amorphous HfF4, ligand transfer F* + Zn(C2H5)2 → C2H5* + ZnF(C2H5), which hands C2H5 to a top Hf atom (originally bonded to 6 F), 1.39 nm² supercell by r2SCAN+rVV10 (remark: one site of one small amorphous model) -> C-Hf distance at the transition state (a bond that the reaction forms) 2.28 Å, Zn-F distance at the transition state (a bond that the reaction forms) 1.94 Å, Zn-C distance at the transition state (a bond that the reaction breaks) 2.50 Å, F-Hf distance at the transition state (a bond that the reaction breaks) 2.05 Å, lower bound on the transition state's imaginary frequency 67 cm-1